DFT results

Calculations on a (110) slab of CsCl-type CsBr (Pm3̄m, No. 221) (slab thickness = 15.0 Å) with DFT (PBEsol) yield an ionization potential (IP) of 5.2 eV. Experimentally, CsBr (Pm-3m) has an ionisation energy of 7.29 eV (photoelectric threshold).